Computed values

With HSE06 on r2SCAN geometries, we obtain for an O atom (bonded to 1 In and 3 Zn; 3.99 Å from the defect) at an O vacancy holding one H (charge -1; as H on metal; the missing O was bonded to 1 In and 3 Zn; nearest metals In at 1.6 Å, In at 1.8 Å, Zn at 2.0 Å, Zn at 3.6 Å and In at 3.9 Å) in a-InGaZnO$_{4}$ obtained at a quenching rate of 270 K ps⁻¹ (remark: such values missed their lab check; a learned potential made the glass; metals trap two of the electrons, and in HSE06 such forms are almost never as stable as charge +1; includes a lasting rearrangement of the glass) a ¹⁷O quadrupolar coupling constant C_Q of 2.20 MHz.